r2SCAN+rVV10 gives the (11-20) surface of In4SnS8 (space group R3m) a surface energy of 0.6 J/m2.
the study of doping limits (r2SCAN, against HSE06's band edges) gives ScAl3N4 (space group Cm, no. 8) a n-type doping limit below the conduction-band bottom of -0.21 eV, a p-type doping limit above the valence-band top of 0.82 eV and a higher doping limit of 0.82 eV.
r2SCAN meta-GGA gives SrNiHf7O16 (space group P1, no. 1) a bulk modulus of 179 GPa.
r2SCAN meta-GGA predicts that Sr5Pt2Zn5 (space group Cmcm) has a bulk modulus of 42 GPa.
PET-MAD, by classical dynamics gives Sc4Ga2O (space group I4/mmm, no. 139) (temperature: 1200) a mean linear thermal expansion from 300 K to 1200 K in dynamics under a universal potential of 10.6 10⁻⁶/K.
r2SCAN meta-GGA gives SrHf7O15 (space group P-1) a density of 9.47 g/cm³, an energy above competing phases of 73 meV/atom and a cohesive energy of 7.56 eV/atom.
r2SCAN meta-GGA gives AgSc6S4 (space group Cmcm, no. 63) a density of 4.01 g/cm³, an energy above competing phases of -11 meV/atom, a cohesive energy of 5.14 eV/atom and a states at Fermi level of 0.54 per eV per atom.
DD-RSH-CAM, as a correction to r2SCAN gives the (100) surface of Zn2AlO2N (space group Cmc21) an ionisation energy by DD-RSH-CAM of 7.09 eV and an electron affinity by DD-RSH-CAM of 2.71 eV.
r2SCAN meta-GGA predicts that Hf3Ni4Ge4 (space group Immm, no. 71) has a shear modulus of 97 GPa and a Young's modulus of 245 GPa.
r2SCAN+rVV10 predicts that monoclinic indium niobate has a density of 6.27 g/cm³ and a cohesive energy of 6.03 eV/atom.
DFT (PBEsol) gives the (10-11) surface of MoB3 (space group R-3m) a work function of 5.9 eV.
r2SCANh gives CaLu2ZrN4 (space group Cmmm, no. 65) a volume of 13 Å³/atom.
rev-vdW-DF2 gives Bi2Se (space group P-3m1, no. 164) a volume of 32 Å³/atom.
r2SCAN meta-GGA gives Ti6GaC4 (space group Cmcm, no. 63) a volume of 12 Å³/atom.
r2SCAN meta-GGA predicts that a dilute Ir solute in alpha-WB (space group I41/amd) has a heat of solution of Ir of 1.18 eV, a heat of solution of Ir at saturation of 1.59 eV and a change of volume by one atom of Ir of 0.3 Å³.
r2SCAN meta-GGA predicts that Mn2Pd4AlSn (space group R-3m, no. 166) has a formation energy of -0.6 eV/atom.
DD-r2SCANH with spin-orbit coupling gives Hf2TiO6 (space group P42/mnm, no. 136) a calculated band gap of 4.8 eV.
r2SCAN+rVV10 predicts that Nd5GaBi3 (space group P63/mcm, no. 193) has a shear modulus of 42 GPa and a Young's modulus of 102 GPa.
r2SCAN meta-GGA gives calcium zinc phosphate (space group P-1, no. 2) a shear modulus of 32 GPa and a Young's modulus of 83 GPa.
r2SCAN meta-GGA predicts that Y4Fe3Al16 (space group P4/mmm, no. 123) has a formation energy of -0.4 eV/atom.
r2SCAN, quasi-harmonic to first order gives chalcopyrite magnesium silicon arsenide a mean linear thermal expansion at 300 K by r2SCAN of 5.0 10⁻⁶/K, a mean linear thermal expansion from 300 to 1000 K by r2SCAN of 5.8 10⁻⁶/K, a mean Grüneisen parameter at 300 K by r2SCAN of 0.61 and a thermal pressure coefficient at 300 K by r2SCAN of 0.95 MPa/K.
r2SCAN+rVV10 predicts that Ag(C6H6)(ClO4) (space group Cmcm, no. 63) has a magnetic moment of 0.0 μB/atom.
r2SCAN meta-GGA predicts that defect chalcopyrite mercury thiogallate has a magnetic moment of 0.0 μB/atom.
HSE06+D3 predicts that AlSiCN (space group P3m1) has a calculated least direct gap of 5.62 eV, a density of 3.33 g/cm³ and an energy above competing phases of 36 meV/atom.